Crystal & Case & Theory & Remark & Result \\
\hline
alpha-cristobalite SiO$_{2}$ (101) surface carrying 4.9 × 10¹⁴ single silanols/cm² & loss peak (mostly the O-H stretch of OH bonded to Hf; the higher in wavenumber of 2 such) in the infrared difference spectrum (after less before, reacting groups only, field normal to the surface, 20 cm-1 line width) of the step Hf-O-H* + SiCl4 → Hf-O-SiCl3* + HCl (earlier: HfCl4 binds at O-H and loses Cl as HCl, then H2O replaces the grafted group's Cl with OH, releasing HCl (three times)), 1.6 nm² cell & r2SCAN+rVV10 & such values missed their lab check in r2SCAN+rVV10; the product may have lower forms & harmonic vibrational wavenumber ν̃ 3928 1/cm \\
melt-quenched amorphous InGaZnO$_{4}$ (quench rate 270 K/ps) & Zn atom (neighbours O at 2.01, 2.01, 2.06 and 2.06 Å; H at 2.02 Å; nearest metal Ga at 2.83 Å; 1.8 Å from the defect) at an O vacancy holding one H (charge 0; as H on metal; the missing O was bonded to 2 In, 1 Ga and 1 Zn; nearest metals Ga at 1.8 Å, Zn at 1.8 Å, In at 2.3 Å, In at 3.5 Å and In at 3.6 Å) & r2SCAN & a learned potential made the glass; this form is never the stable one in HSE06 & site-projected s spin magnetisation (PAW sphere) 0.001 electrons; p-orbital spin population in the atom's PAW sphere 0.001 electrons; d-orbital spin population in the atom's PAW sphere 0.005 electrons \\